crystal  space group  system  method  result
Ca2AuCu  Fm-3m  -  vdW-DF-cx  lowest optical phonon frequency at Γ (imaginary shown as negative) 83.74 cm⁻¹
ordered Ge0.5Si0.5O2  Cmmm  -  PBEsol  lowest optical phonon frequency at Γ (imaginary shown as negative) 181.5 cm⁻¹; directionally averaged lattice thermal conductivity κL at room temperature 48.96 W/m·K; direction-averaged lattice contribution to the thermal conductivity at room temperature with every element isotopically pure 51.30 W/m·K
ScYPtGa  Amm2  -  PET-OMAD-S (machine-learned potential)  lowest optical phonon frequency at Γ (imaginary shown as negative) 91.90 cm⁻¹
ZnSnCl6  R-3  -  r2SCAN  lowest optical phonon frequency at Γ (imaginary shown as negative) 66.07 cm⁻¹; mean electronic dielectric constant ε∞ 3.957; directionally averaged long-wavelength refractive index 1.989
RhGaS  Pmn21  -1% uniaxial strain along [010]  r2SCAN  lowest optical phonon frequency at Γ (imaginary shown as negative) 87.33 cm⁻¹
LaNiAs  I41md  -  PBEsol  lowest optical phonon frequency at Γ (imaginary shown as negative) 75.89 cm⁻¹
Cr3W5  Im-3m  -  HSE06  lowest optical phonon frequency at Γ (imaginary shown as negative) 108.9 cm⁻¹
Rb2PdF3Cl  Amm2  +6.75% shear deformation between [001] and [010]  HSE06  lowest optical phonon frequency at Γ (imaginary shown as negative) 53.95 cm⁻¹